{"compound": "CoPS(010) surface", "space_group": "P21/c", "system": "thickness t = 10.7 Å", "method": "SG4", "ionisation energy [eV]": 4.89}
{"compound": "CsLiTiF6(11-20) surface", "space_group": "P312", "system": "thickness t = 10.6 Å", "method": "N12-SX", "ionisation energy [eV]": 8.08}
{"compound": "Rb2PdO2(010) surface", "space_group": "Immm", "system": "thickness t = 9.2 Å", "method": "DFT-HSE06", "ionisation energy [eV]": 3.66}
{"compound": "FeTa2O6", "space_group": "C2/m", "system": "(010) surface, 3.8 Å film", "method": "r²SCAN+rVV10", "ionisation energy [eV]": 4.09}
{"compound": "Ba7Sb4O(010) surface", "space_group": "C2/m", "system": "thickness t = 8.5 Å", "method": "DFT-HSE06", "ionisation energy [eV]": 3.22}
{"compound": "CdTe(010) surface", "space_group": "Pbca", "system": "thickness t = 18.4 Å", "method": "DFT-HSE06", "ionisation energy [eV]": 5.84, "observed": "CdTe (F-43m): ionisation energy = 5.9 eV (photoemission threshold)"}
{"compound": "Cs2PdH2", "space_group": "Pnnm", "system": "(001) surface, 16.3 Å film", "method": "DFT-PBEsol", "ionisation energy [eV]": 3.04}
{"compound": "Hg3ZrSe2Br6(001) surface", "space_group": "P21/c", "system": "thickness t = 20.3 Å", "method": "DFT-PBEsol", "ionisation energy [eV]": 5.88}
{"compound": "Pb3CdS4(100) surface", "space_group": "Imm2", "system": "thickness t = 10.1 Å", "method": "DFT-HSE06", "ionisation energy [eV]": 5.34}
{"compound": "Ag2PdCoF6(110) surface", "space_group": "P-1", "system": "thickness t = 6.4 Å", "method": "PBEsol+U", "ionisation energy [eV]": 6.81}
{"compound": "LiBa2CuP2(11-20) surface", "space_group": "P-6m2", "system": "thickness t = 6.4 Å", "method": "DFT-r2SCAN", "ionisation energy [eV]": 2.90}
{"compound": "Na3ScBr6(0001) surface", "space_group": "P-31c", "system": "thickness t = 12.9 Å", "method": "DFT-r2SCAN", "ionisation energy [eV]": 7.92}
{"compound": "P2WO8", "system": "sheet", "method": "DFT-HSE06", "ionisation energy [eV]": 10.95}
{"compound": "Sb2S3", "space_group": "P21/m", "system": "free-standing 2D crystal, 1L", "method": "rVV10", "ionisation energy [eV]": 5.35}
{"compound": "BaSiSe3", "space_group": "C2/m", "system": "(001) surface, 16.0 Å film", "method": "DFT-HSE06", "ionisation energy [eV]": 5.53}
{"compound": "ThCr2Si2-type BaRu2As2(101) surface", "system": "thickness t = 3.9 Å", "method": "DFT-r2SCAN", "ionisation energy [eV]": 4.31}